{"compound": "PhEt adsorbed on Mo(110)", "system": "PhEt: ethylbenzene", "method": "RPBE//rev-vdW-DF2", "remark": "the same calculation in rev-vdW-DF2 missed its lab check", "surface binding energy of the adsorbate, Eb (negative if bound) [eV]": -0.80, "ΔEf [CH4(g)/H2(g) reference] [eV]": 7.68}
{"compound": "acetone adsorbed on Co(0001), with a full layer of H in fcc hollows", "system": "coverage 1.19 per nm², intact", "method": "rev-vdW-DF2", "remark": "not checked against measurements; at best metastable, as a reacted form is lower in r2SCAN+rVV10", "adsorption energy, negative when adsorption is favourable [eV]": -0.34}
{"compound": "atomic Br adsorbed on fluorinated monoclinic HfO2(-111), with 18.3 F per nm²", "system": "0.76 adsorbates per nm²", "method": "r²SCAN+rVV10", "remark": "not checked against measurements; the surface is metastable, as it has a lower form; a bond of the surface opens", "adsorption energy, negative when adsorption is favourable [eV]": -0.43, "E(adsorbate/surface) − E(surface) − ½E(Br2) [eV]": 0.74}
{"compound": "adsorbed CF4 on unpassivated Si(100) with a p(2×2) buckled-dimer reconstruction", "system": "not dissociated, surface concentration 0.85E14 cm-2", "method": "RPBE-D3//r²SCAN+rVV10", "remark": "the same calculation in r2SCAN+rVV10 missed its lab check", "adsorption energy, negative when adsorption is favourable [eV]": -0.12}
{"compound": "N2O on free-standing graphene", "system": "not dissociated, surface concentration 0.77E14 cm-2", "method": "RPBE-D3//r²SCAN+rVV10", "adsorption energy, negative when adsorption is favourable [eV]": -0.16}
{"compound": "Si(nPr)(OMe)3 adsorbed on dried amorphous SiO2, with strained, exposed Si and 1.4 free OH per nm²", "system": "not dissociated, surface concentration 0.69E14 cm-2", "method": "rev-vdW-DF2//r²SCAN+rVV10", "remark": "the same calculation in r2SCAN+rVV10 missed its lab check; one small patch, and a learned potential made the glass; the surface is metastable, as it has a lower form", "adsorption energy, negative when adsorption is favourable [eV]": -1.82}
{"compound": "Br2 adsorbed on hydroxylated anatase TiO2(001), with 4.7 terminal OH per nm²", "system": "coverage 0.78 per nm², intact", "method": "rev-vdW-DF2//r²SCAN+rVV10", "remark": "not checked against measurements; the real surface's reconstruction is left out", "adsorption energy, negative when adsorption is favourable [eV]": -0.38}
{"compound": "SiHCl3 adsorbed on Cu(111)", "method": "optB88-vdW//rev-vdW-DF2", "remark": "the same calculation in rev-vdW-DF2 missed its lab check", "surface binding energy of the adsorbate, Eb (negative if bound) [eV]": -0.49, "formation energy w.r.t. HCl(g) + SiH4(g) + H2(g) [eV]": -2.99}
{"compound": "SiI3OC(CH3)(CHC(CH3)(O)) adsorbed on Ni/Si-terminated NiSi(111)", "method": "rev-vdW-DF2", "remark": "this method missed its lab check; a lower, chelated state may have been missed", "surface binding energy of the adsorbate, Eb (negative if bound) [eV]": -2.38, "formation energy w.r.t. CH4(g), H2O(g), SiH4(g), HI(g) and H2(g) [eV]": 0.53}
{"compound": "SiMeCl3 adsorbed on Ru(0001), with a quarter layer of O in hcp hollows (2×2)", "system": "not dissociated, surface concentration 0.99E14 cm-2", "method": "rev-vdW-DF2", "remark": "not checked against measurements; at best metastable, as a reacted form is lower in r2SCAN+rVV10", "adsorption energy, negative when adsorption is favourable [eV]": -0.70}
{"compound": "(1,3-cyclohexadiene)(methylcyclopentadienyl)iridium adsorbed on hydroxylated α-Al2O3(0001), with 15.3 bridging OH per nm²", "system": "coverage 0.73 per nm², intact", "method": "HSE06-D3//r²SCAN+rVV10", "remark": "not checked against measurements", "adsorption energy, negative when adsorption is favourable [eV]": -1.02}
{"compound": "pyridine adsorbed on 4H-SiC(0001), with one OH on each top Si atom", "system": "not dissociated, surface concentration 1.02E14 cm-2", "method": "RPBE-D3//r²SCAN+rVV10", "remark": "not checked against measurements; an idealized termination", "adsorption energy, negative when adsorption is favourable [eV]": -0.43}